Calculations on CaMg2Ge2 (P4/nmm) with DFT (r2SCAN) yield a mean Bader basin volume (Ca) of 16.1 Å³, a mean Bader basin volume (Mg) of 7.0 Å³ and a mean Bader basin volume (Ge) of 40.7 Å³.

With DFT (r2SCAN), we obtain for Sr5V3O12Br (P6_3/m) a mean Bader basin volume (Sr) of 17.2 Å³, a mean Bader basin volume (V) of 7.5 Å³, a mean Bader basin volume (O) of 16.3 Å³ and a mean Bader basin volume (Br) of 33.1 Å³.